First-principles data

Within ωB97M-V/SMD//B3LYP-D4, the third intermediate (INT3) in the aqueous H3PO4 cleavage of the Si-O bond of SiF3-OSiH3, a cluster model of SiO2 (6 further explicit waters, etchant at 1 mol/L, associative path; at this point: adduct) is found to have a Si(central)–O(leaving) Wiberg index of 0.39, a q_IAO(central Si) of 1.94 e and an IAO partial charge of the leaving oxygen atom of -0.84 e.
atomic I adsorbed on Co/Si-terminated CoSi(100) precovered with 13.7 Si per nm² (1.17 nm² cell) was studied in rev-vdW-DF2, where its nearest surface Si distance from adsorbate I equals 2.50 Å.
Fe_i in Si2CN4 in Aea2 was studied in DFT (r2SCAN) (remark: a lower state may be missing), where its number of unpaired electrons in the +2 charge state equals 4, its number of unpaired electrons in the +1 charge state equals 3, its number of unpaired electrons in the 0 charge state equals 2, its number of unpaired electrons in the -1 charge state equals 3, its number of unpaired electrons in the -2 charge state equals 2 and its number of unpaired electrons in the -3 charge state equals 1.
A Ga atom (neighbours O at 1.87, 1.88, 1.99 and 2.00 Å; H at 1.63 Å; nearest metal Ga at 2.89 Å; 1.63 Å from the defect) at an O vacancy holding one H (charge -1; as H on metal; the missing O was bonded to 2 Ga and 1 Zn; nearest metals Zn at 1.8 Å, Ga at 1.8 Å, Ga at 2.4 Å, Ga at 3.0 Å and Ga at 3.2 Å) in amorphous Ga-Zn-O with Ga:Zn = 2:1 was studied in DFT (r2SCAN) (remark: such values missed their lab check; a learned potential made the glass; it may ionize in a larger cell; metals trap two of the electrons), where its C_Q(⁷¹Ga) equals -7.6 MHz and its electric field gradient asymmetry parameter equals 0.37.
Within transition-state theory on ωB97M(2)//PBE0-D3(BJ), the gas-phase reaction InH2(SiH3) → InH + SiH4 (remark: not checked against measurements) is found to have a log10 of the high-pressure-limit unimolecular rate constant k∞ in s⁻¹ at 200 °C of -4.1, a log10 of the high-pressure-limit unimolecular rate constant k∞ in s⁻¹ at 300 °C of -1.2 and a log10 of the high-pressure-limit unimolecular rate constant k∞ in s⁻¹ at 400 °C of 0.8.
Within PBEsol on r2SCAN geometries, Ni_Ru in Ru2Al3 in I4/mmm (chemical-potential range limited by precipitation of the pure elements or by vacancies forming spontaneously, without other compounds as competing phases) (remark: not checked against measurements) is found to have a heat of solution of bulk nickel at the Ru-rich limit of 0.24 eV and a heat of solution of bulk nickel at the Al-rich limit of -1.43 eV.
the reaction N2H4* → NH2NH* + H* on Ir(211) precovered with 1.6 hfac per nm² (1.82 nm² cell, hfac: hexafluoroacetylacetonate) was studied in RPBE//rev-vdW-DF2, where its activation barrier relative to the adsorbed reactant equals 1.03 eV and its reverse activation barrier from the separately adsorbed products equals 1.07 eV.
Within r2SCAN molecular dynamics, the recoil ejection of O from the surface of chlorinated monoclinic HfO2(-111) (2.3 terminal Cl nm⁻², 6.9 bridging Cl nm⁻²) (cell 1.31 nm², 0 K, O lying 2.20 Å below the highest atom (3 O-Hf bonds to the surface) recoiling with 11.75 eV at 25° from the outward normal, azimuth random and open, single trajectory) is found to have an instantaneous restoring force experienced by O at time 5.37 fs of 4.36 eV/Å, an instantaneous restoring force experienced by O at time 10.55 fs of 7.79 eV/Å, an instantaneous restoring force experienced by O at time 17.28 fs of 3.37 eV/Å, an instantaneous restoring force experienced by O at time 27.72 fs of 1.79 eV/Å, an instantaneous restoring force experienced by O at time 42.41 fs of 0.34 eV/Å and an instantaneous restoring force experienced by O at time 54.99 fs of 0.13 eV/Å.
Within optB88-vdW on rev-vdW-DF2 geometries, an ordered monolayer of the phosphonic acid C4H11O3P (R-PO(OH)2 → RPO3H* + ½ H2, R = butyl) on bare θ-TaN(0001), ending in Ta (3.84 molecules per nm², 2 per cell) (remark: not checked against measurements; noisy by about 0.05 eV) is found to have a bare-substrate work function of 5.26 eV.
As on Si's site next to B on C's site in 4H-SiC in P63mc (4H polytype, charge +1, spin 1/2, on the quasi-cubic site of C and the quasi-cubic site of Si, about C1 symmetry, nucleus: Si with 3 C at 1.87 to 1.91 Å and 1 B at 1.98 Å, 1.98 Å from the atom with the most spin) was studied in DD-PBE0 on HSE06 geometries (remark: probably depends on the cell's size), where its Voronoi spin population of the atom equals 0.048 electrons.
Within r2SCAN molecular dynamics, the recoil ejection of AlH from the surface of clean Al(111) + 3.6 H/nm² (COM kick to AlH along the outward normal, 6 Al-Al bonds to slab, group's Al at depth 1.61 Å from topmost atom, A_cell = 0.83 nm², T = 0 K) (remark: this method missed its lab check on differences between elements' cohesive energies) is found to have an Eth for recoil ejection of 3.54 eV and a threshold recoil energy / frozen-atom removal energy of 1.12.
Within DD-r2SCAN, Be on Ga's site next to Zn on Ga's site in wurtzite GaN in P63mc (in its lowest form at each charge) (remark: not checked against measurements) is found to have a minimum principal component of the elastic dipole tensor, charge state -1, Fermi level at the valence band maximum (positive for expansion) of -8.1 eV, a median eigenvalue of Pij for q = -1 and EF = Ev (positive = lattice expansion) of -5.2 eV and an elastic dipole tensor, max. principal value (q = -1, EF at VBM, > 0 for expansion) of -2.3 eV.